With HSE, we obtain for a nearest-neighbor La_Zr–La_Zr pair in monoclinic ZrO2 in P2_1/c (charge -1, spin 1/2, about C1 symmetry, nucleus: O with 3 Zr at 2.05 to 2.18 Å, 2.84 Å from the atom with the most spin) (remark: this charge is never the stable one) a p-orbital spin population in the atom's PAW sphere of 0.025 electrons. With HSE, we obtain for a nearest-neighbor Mg_Hf–Sn_Hf pair in monoclinic HfO2 (charge -1, spin 1/2, about C1 symmetry, nucleus: O with 1 Hf at 2.17 Å, 1 Mg at 2.17 Å and 1 Sn at 2.21 Å, with the most spin) (remark: this charge is never the stable one) a p-orbital spin population in the atom's PAW sphere of 0.690 electrons.